Calculated properties

PBEsol on r²SCAN geometries predicts that the recoil ejection of GeHSiF3 from the surface of Si$_{0.5}$Ge$_{0.5}$(100)-(2×1):H surface (initially one H per dimer atom) with HF added at a coverage of 3.3 nm⁻² (entire GeHSiF$_{3}$ fragment knocked perpendicularly away from the surface, initially held by 2 Ge–Ge bonds with its Ge atom 3.13 Å lower than the highest atom, lateral cell area 1.22 nm², 0 K) (remark: not checked against measurements) has a neutral GeHSiF$_{3}$ removal energy at frozen geometry of 4.19 eV. r²SCAN+rVV10 on r²SCAN geometries predicts that the recoil ejection of F from the surface of initially clean Ge(100)-p(2×2) (asymmetric dimers) with 4.7 HF/nm² added (F recoil perpendicular to and away from the surface, outermost site, 1 F–Ge surface bond, cell area 1.28 nm², 0 K) (remark: the same calculation in r2SCAN missed its lab check on differences between elements' cohesive energies) has an energy to remove a neutral F atom to infinity without relaxation of 5.23 eV. DFT (r2SCAN) gives the recoil ejection of Ga from the surface of bare GaN(10-10) (kick along the outward normal to the Ga atom, which has 3 Ga-N bonds to the surface and lies 0.26 Å below the highest atom, 0.99 nm² cell at 0 K) (remark: not checked against measurements) an energy to remove a neutral Ga atom to infinity without relaxation of 8.93 eV. r²SCAN+rVV10 on r²SCAN geometries gives the recoil ejection of O from the surface of bare Cu2O(111) (kick along the outward normal to the O atom, which has 3 O-Cu bonds to the surface and lies 0.01 Å below the highest atom, 1.24 nm² cell at 0 K) (remark: not checked against measurements) an energy to remove a neutral O atom to infinity without relaxation of 6.74 eV. DFT (r2SCAN) gives the recoil ejection of Br from the surface of hydroxylated α-Al2O3(0001), with 15.3 bridging OH per nm², then modified (OH replaced by Br: 0.7 per nm²) (kick along the outward normal to the Br atom, which has 1 Br-Al bond to the surface and is outermost, 1.37 nm² cell at 0 K) (remark: not checked against measurements) an energy to remove a neutral Br atom to infinity without relaxation of 4.86 eV. PBEsol on r²SCAN geometries predicts that the recoil ejection of Zr from the surface of (001)-oriented fluorinated monoclinic ZrO$_{2}$ with 7.5 bridging F per nm² (kick along the outward normal to Zr, 4 Zr-O and 2 Zr-F bonds to the surface, 1.14 Å below the highest atom, 1.07 nm² cell at 0 K) (remark: not checked against measurements; the free atom's calculated spin isn't the real one's) has an energy to remove a neutral Zr atom to infinity without relaxation of 24.93 eV. r²SCAN+rVV10 on r²SCAN geometries predicts that the recoil ejection of Si2HCl3 from the surface of initially bare Si(100), with buckled dimers (p(2×2)), then modified (added HCl: 6.8 per nm²) (kick along the outward normal to the group Si2HCl3 as a whole, which has 2 Si-Si bonds to the surface and whose Si lies 3.16 Å below the highest atom, 1.18 nm² cell at 0 K) (remark: the same calculation in r2SCAN missed its lab check on differences between elements' cohesive energies) has a neutral Si$_{2}$HCl$_{3}$ removal energy at frozen geometry of 5.49 eV. HSE06 on r²SCAN geometries gives the recoil ejection of O from the surface of bare anatase TiO2(101) (outermost O atom with 2 O-Ti bonds to the surface, recoil along the outward surface normal, 1.16 nm² cell, 0 K) (remark: not checked against measurements) an energy to remove a neutral O atom to infinity without relaxation of 8.02 eV.